r2SCAN+rVV10 run on Cs3NaPu2Cl9 (P-3m1, No. 164) finished: formation energy = -2.40 eV per atom
r²SCAN run on La4Ni13C4 (Cmmm, No. 65) finished: plasma frequency = 1.87 eV, rms Fermi velocity = 1.89 ×10⁵ m/s, resistivity times mean free path = 30.6 ×10⁻¹⁶ Ω m², lowest plasma frequency = 1.81 eV, highest plasma frequency = 1.99 eV, resistivity times mean free path along best axis = 28.9 ×10⁻¹⁶ Ω m²
r2SCAN+rVV10 run on LiTl2PSe4 (I-4, No. 82) finished: distance to the next valence band = 0.61 eV
r2SCAN+U run on Mg3MnO2(BO3)2 (C2/m) finished: electron effective mass = 9.70 electron masses
r2SCAN+rVV10 run on B2 KCl finished: bulk over shear modulus = 1.72, longitudinal sound speed = 4.34 km/s, transverse sound speed = 2.48 km/s, mean sound speed = 2.76 km/s, Debye temperature = 277 K, minimum lattice thermal conductivity = 0.59 W/(m K); vs measured: KCl (Fm-3m): longitudinal speed of sound = 3.92 km/s (300 K, isotropic average from single-crystal constants), transverse speed of sound = 2.19 km/s (300 K, isotropic average from single-crystal constants); KCl (phase not stated): Debye temperature = 230 K (23 to 550 K, calorimetric, mean value fitted over temperature range)
r²SCAN run on KV3O8 (P2_1/m, No. 11) finished: distance to the next valence band = 0.00 eV
r²SCAN run on K3SrAm2O6 (C2/m, No. 12) finished: magnetic moment = 0.92 μB per atom
r2SCAN+rVV10 run on C5H10Cl3MoO2 (P-1, No. 2) finished: nearest neighbours (H–C) = 1.09 Å, nearest neighbours (C–O) = 1.25 Å, nearest neighbours (Mo–O) = 1.65 Å, nearest neighbours (Mo–Cl) = 2.33 Å
r²SCAN run on Rb3Ca2CdF9 (P-3m1) finished: distance to the next valence band = 0.00 eV
r2SCAN+U run on LaMgNiFeO6 (Pc, No. 7) finished: states at the Fermi level per eV per atom of its element (La 5d) = 0.001, states at the Fermi level per eV per atom of its element (La 4f) = 0.001, states at the Fermi level per eV per atom of its element (Ni 3d) = 0.013, states at the Fermi level per eV per atom of its element (Fe 3d) = 0.028, states at the Fermi level per eV per atom of its element (O 2p) = 0.018
r2SCAN+rVV10 run on Fr2EuCl4 (I4/mmm, No. 139) finished: nearest neighbours (Eu–Cl) = 2.78 Å, nearest neighbours (Fr–Cl) = 3.46 Å
r²SCAN run on Mn4Ge2CN (P-3m1, No. 164) finished: states at the Fermi level = 0.39 per eV per atom
r²SCAN run on Li2InGaS4 (I-4, No. 82) finished: volume = 21.4 Å³ per atom
r2SCAN+rVV10 run on C20H10F2N2O2 (P21/c) finished: volume = 9.3 Å³ per atom
r2SCAN+U run on MnBPO4(OH)2 (P3221) finished: mean Bader basin volume (Mn) = 10.5 Å³, mean Bader basin volume (H) = 1.9 Å³, mean Bader basin volume (B) = 1.1 Å³, mean Bader basin volume (P) = 2.8 Å³, mean Bader basin volume (O) = 14.7 Å³
r²SCAN run on NiRh3Zn4 (P4/mmm, No. 123) finished: shear modulus = 80.7 GPa, Young's modulus = 212 GPa, Poisson ratio = 0.31, density = 10.1 g/cm³, hydrostatic bulk modulus = 189 GPa, universal anisotropy index = 0.92